DFT results

| compound | symmetry | case | method | result |
|---|---|---|---|---|
| KPaS3 | R-3 | - | r2SCAN+rVV10 | electron mass (in the ab plane) 19 m_e |
| Ba3Ta2S7 | Cmmm | - | r2SCAN+rVV10 | reflectance (450 nm) 30 %; reflectance (550 nm) 24 %; reflectance (633 nm) 21 %; reflectance (650 nm) 20 % |
| SrIr2Ga2 | Fddd | Mössbauer hyperfine parameters of 193Ir | r2SCAN meta-GGA | isomer shift against Ir metal (Ir) -0.04 mm/s |
| Y2MgCu2 | Cmmm | - | r2SCAN meta-GGA | reflectance (450 nm) 54 %; reflectance (550 nm) 57 %; reflectance (633 nm) 57 %; reflectance (650 nm) 59 % |